Calculated properties

## NbRbSe2 (space group #194)
r2SCAN+rVV10 results
computed band gap: 0.76 eV